## NH4⁺-assisted cleavage by F⁻ of the Si–O bond in a Si(OSiH3)3-OH cluster representing SiO2 in water, with 3 extra water molecules treated explicitly, 1 mol L⁻¹ preassembled etchant, via an associative pathway
ωB97M-V/SMD//B3LYP-D4 results
remark: this method missed its lab check
ΔZPVE term in ΔG‡ (25 °C): 4.9 kJ mol⁻¹
thermal enthalpy term ΔH‡_therm of the Gibbs energy of activation at 25 °C: 0.7 kJ mol⁻¹
entropy term (-TΔS) of the free energy barrier at 25 °C: 53.2 kJ mol⁻¹